Computed values

PdFeGe₂ (P2₁/m)
functional: DFT-r2SCAN
calculated E_gap: 0.00 eV

Rb3Fe2O6 (P1)
functional: r2SCAN+U
maximum on-site magnetic moment: 3.06 μB
μ_0M_s: 0.06 T
energy advantage of parallel spin alignment over the best alternative arrangement: -30 meV per magnetic atom

Fe₂CeC₂ (Fddd)
functional: DFT-r2SCAN
atomic volume: 11.3 Å^3/atom

MnPbCl₆ (R3̄)
functional: r2SCAN+U
remark: the magnetic order is undecided
maximum on-site magnetic moment: 3.21 μB
μ_0M_s: 0.00 T
energy advantage of parallel spin alignment over the best alternative arrangement: -1 meV per magnetic atom